Calculated properties

hybrid DFT (HSE06) gives tetragonal Pt-Pd-Al compound Pt2PdAl [P4/mbm, No. 127] (remark: doubtful: the cells may differ in a second way, such as a distortion that only some of them made, so their differences needn't come from the stated change) a density of states within about 0.4 eV of the Fermi level of 0.435 states/eV per atom.
DFT (LDA) predicts that substitutional tantalum on the iridium site in hexagonal Ir-Al compound IrAl3 [P6_3/mmc, No. 194] (5.56% Ta substitution) has a density of states within about 0.4 eV of the Fermi level of 0.215 states/eV per atom.
hybrid DFT (HSE06) predicts that substitutional lead on the aluminum site (3-fold site) in D011 nickel trialuminide (1 out of 24) has a density of states within about 0.4 eV of the Fermi level of 0.235 states/eV per atom.
DFT (PBEsol) gives substitutional vanadium on the titanium site in hexagonal titanium niobium sulfide TiNb3S6 [P6_322, No. 182] (1 out of 4) a density of states within about 0.4 eV of the Fermi level of 0.274 states/eV per atom, a spin polarisation near the Fermi level of 68.95 %, a net spin moment of the cell of 5.056 μB and a largest spin moment on one atom of 1.646 μB.
DFT (PBEsol) predicts that tetragonal Nb-W compound NbW8 [I4/mmm, No. 139] has a density of states within about 0.4 eV of the Fermi level of 0.426 states/eV per atom.
r2SCAN+SOC gives LaZn3Si [Fmm2] a density of states within about 0.4 eV of the Fermi level of 0.265 states/eV per atom.
rVV10 predicts that monoclinic NbMo3S3Se5 [Cm, No. 8] has a density of states within about 0.4 eV of the Fermi level of 0.366 states/eV per atom.
DFT (LDA) gives a neutral vacancy on the germanium sublattice in monoclinic magnesium rhodium aluminum germanide Mg2RhAl4Ge2 [C2/m, No. 12] (36 atoms per supercell) a density of states within about 0.4 eV of the Fermi level of 0.279 states/eV per atom.
MN12-L gives neutral antisite aluminum on the zinc sublattice in hexagonal Pt-Zn-Al compound PtZn2Al [P6_3/mmc, No. 194] (32 atoms per supercell) a density of states within about 0.4 eV of the Fermi level of 0.207 states/eV per atom.
DFT (PBEsol) gives a neutral Fe vacancy (site 1 of 3) in CrFe5Al4 [P4/mmm] (40-atom cell) a density of states within about 0.4 eV of the Fermi level of 1.063 states/eV per atom, a spin polarisation near the Fermi level of -37.16 %, a net spin moment of the cell of 5.112 μB and a largest spin moment on one atom of 0.802 μB.
BEEF-vdW gives a neutral vacancy on the oxygen sublattice (site 3 of 8) in monoclinic niobium titanium oxide NbTi3O8 [Cm, No. 8] (36 atoms per supercell) a density of states within about 0.4 eV of the Fermi level of 0.530 states/eV per atom.
DFT (LDA) gives cubic indium tin antimonide InSnSb [F-43m, No. 216] (remark: doubtful) a density of states within about 0.4 eV of the Fermi level of 0.332 states/eV per atom.
HSE12+SOC predicts that Pt3ZnPb2 [Cmcm] has a density of states within about 0.4 eV of the Fermi level of 0.284 states/eV per atom.
DFT (PBEsol) gives Ga substituting for Co in V2Mn3CoSi2 [R3m] (1 in 4) a density of states within about 0.4 eV of the Fermi level of 0.558 states/eV per atom.
DFT (r2SCAN) gives substitutional hafnium on the zirconium site in tetragonal Zr-Ti-Au compound ZrTi3Au4 [P4mm, No. 99] (1 out of 4) a density of states within about 0.4 eV of the Fermi level of 0.539 states/eV per atom.
DFT (PBEsol) gives substitutional sodium on the calcium site (8-fold site) in monoclinic calcium iridium silicide Ca3Ir2Si4 [C2/m, No. 12] (1 out of 9) a density of states within about 0.4 eV of the Fermi level of 0.403 states/eV per atom.
LDA (VWN) gives Pd2Au7 [P-31m] a density of states within about 0.4 eV of the Fermi level of 0.378 states/eV per atom.
WC gives neutral antisite ruthenium on the iron sublattice (next to 4 Fe and 4 Ru) in cubic Ru-Fe-Ga compound RuFe2Ga [F-43m, No. 216] (32 atoms per supercell) a density of states within about 0.4 eV of the Fermi level of 1.075 states/eV per atom, a spin polarisation near the Fermi level of 0.20 %, a net spin moment of the cell of 38.32 μB and a largest spin moment on one atom of 2.609 μB.
HSE12s gives a neutral vacancy on the manganese sublattice (next to 4 Nb and 4 Ta) in tetragonal Ta-Nb-Mn compound TaNb2Mn3 [P4/mmm, No. 123] (24 atoms per supercell) a density of states within about 0.4 eV of the Fermi level of 0.305 states/eV per atom.
hybrid DFT (HSE06) gives a neutral Mg-on-Zn antisite in Sr3Mg9Zn2 [Immm] (42-atom cell) a density of states within about 0.4 eV of the Fermi level of 0.491 states/eV per atom.
MS-PBEl predicts that substitutional sulfur on the carbon site in orthorhombic Hf3CP [Cmcm, No. 63] (1 out of 6) has a density of states within about 0.4 eV of the Fermi level of 0.338 states/eV per atom.
DFT (PBEsol) gives substitutional tantalum on the zirconium site (14-fold site) in orthorhombic zirconium aluminum nitride Zr3AlN [Cmcm, No. 63] (1 out of 18) a density of states within about 0.4 eV of the Fermi level of 0.608 states/eV per atom.
DFT (PBEsol) gives substitutional lithium on the zinc site in trigonal calcium copper zinc antimonide Ca3Cu2Zn2Sb4 [P-3m1, No. 164] (1 out of 6) a density of states within about 0.4 eV of the Fermi level of 0.141 states/eV per atom.
hybrid DFT (HSE06) predicts that tetragonal yttrium silver germanide Y2AgGe2 [P4/mbm, No. 127] has a density of states within about 0.4 eV of the Fermi level of 0.347 states/eV per atom.